formula	system	method	remark	result
amorphous InGaZnO4 generated with a cooling rate of 3 K/ps	O atom (bonded to 2 In and 1 Ga at 1.83 to 2.12 Å), quenched, defect-free, sample ID 2	LAK on r2SCAN geometries	such values missed their lab check; a learned potential made the glass	C_Q (e²qQ/h) of ¹⁷O 5.22 MHz
α-quartz SiO2(0001) with 9.7 geminal silanols per nm²	C atom (in C12H33HfN4; bonded to 3 H and N; 1.6 Å above the adsorbate-free surface's top heavy atom; one of 2 alike) of reacted Hf(NEtMe)4 (turned into C12H33HfN4 (with H from the slab, on O)), coverage 0.70 per nm²	r2SCAN ΔSCF on r2SCAN+rVV10 geometries	not checked against measurements; other products may be lower	C 1s BE shift with respect to C attached to 3 H and one N in gas-phase tetrakis(ethylmethylamino)hafnium -0.58 eV; C 1s initial-state shift vs. C bonded to 3 H and N in TEMAHf vapor 0.20 eV; relaxation contribution to the C 1s chemical shift, referenced to C bonded to 3 H and one N in the free Hf(NEtMe)4 molecule -0.78 eV